Calculated properties

formula	space group	case	functional	remark	result
ScPtNiSn(110) surface	#216	6.8 Å film	r²SCAN+rVV10	-	vacuum work function 4.07 eV
In5GaP2As4	P3m1	-	HSE12	-	calculated largest energy gap near the Fermi level 0.738 eV; calculated electronic gap between occupied and empty levels 0.738 eV
TaRu5Si4	P4/mmm	-	r2SCAN meta-GGA	-	volume per atom 13.0 Å^3/atom
Hf$_2$Ru	#123	-	vdW-DF-cx	doubtful: it includes the strain energy of another functional's geometry	formation energy -0.50 eV per atom
Hf6MoAl	I4/mmm	(100) surface, 4.5 Å film	HSEsol	-	vacuum work function 4.15 eV
InGa$_3$P$_4$	#221	-	TPSS	doubtful: it includes the strain energy of another functional's geometry	energy of mixing ΔE$_{mix}$ (reference states: InP and GaP, both in space group Fm$\bar{3}$m) 42.67 meV/atom
Y$_3$RuAl$_3$Sn$_2$(10$\bar{1}$0) surface	#189	12.4 Å film	HSE06 hybrid DFT	-	calculated band-gap energy 0.00 eV
Cu2CdGeSTe3	Cm	(010) surface, 8.4 Å film	HSE06 hybrid DFT	-	γ$_{surf}$ 0.38 J/m2
Mg2YNi	Cmcm	-	SevenNet-l3i5 (machine-learned potential)	-	polycrystalline shear modulus in the Voigt-Reuss-Hill approximation 17.02 GPa; polycrystalline Young's modulus (Hill) 46.92 GPa; polycrystalline Poisson's ratio ν (Hill average) 0.378; longitudinal sound velocity v$_l$ (polycrystalline) 4.689 km/s; aggregate shear-wave velocity V$_S$ 2.077 km/s; elastic-constant Debye temperature T$_D$ 254.4 K
Ag2CuSn	Pmmn	(100) surface, 9.2 Å film	r2SCAN meta-GGA	-	mean NN distance 2.793 Å; extent of the slab's atomic coordinates along the surface normal 7.140 Å; min. internuclear distance 2.712 Å
AlB2-type CrB$_2$	-	lutetium incorporated on the chromium sublattice, 1 in 8	PBEsol+DMFT	-	largest paramagnetic-state d-shell local moment at long times 1.142 Bohr magnetons; largest unscreened (instantaneous) d-shell local moment 2.199 Bohr magnetons
L12 Ni$_3$In	-	-	HISS	-	DOS near E$_F$ (about ±0.4 eV) 0.290 states/eV per atom; spin polarization ratio near the Fermi energy -12.02 %; largest local magnetic moment (spin contribution) 0.575 Bohr magnetons